Simulation summary

Formula & Method & Remark & Substitutional Sn energy relative to the most stable Sn site there [eV] & Relative energy of the substitutional Sn–vacancy pair on Cu sites, referenced to the most stable Sn state there [eV] \\
\hline
bulk diffusion of Sn in Cu & r²SCAN & this method missed its lab check & 0.00 & 0.82 \\